Computed values

With r2SCAN with semicore states, we obtain for an O atom (bonded to 2 In and 2 Ga at 1.89 to 2.34 Å) in amorphous In-Ga-Zn oxide (In:Ga:Zn = 1:2:1) (defect-free, quenched sample 6) (remark: such values missed their lab check; a learned potential made the glass) a C_Q(¹⁷O) of -2.76 MHz. With ωB97M-V//ωB97X-D3(BJ), we obtain for electron attachment to isolated Pd(NH₂)(pentane-2,4-dionato) followed by cleavage to the Pd(NH₂)⁻ anion and the neutral pentane-2,4-dionate radical (acac: acetylacetonato) (remark: not checked against measurements) a thermodynamic threshold (T = 0 K) of 1.75 eV.